Calculated properties

DFT-r2SCAN run on HfPdSi [Pnma] finished: shear modulus of elasticity = 101 GPa, Young's modulus of elasticity = 256 GPa, Poisson's ratio ν = 0.26, theoretical density = 10.8 g/cm^3, K = 181 GPa, A^U = 0.20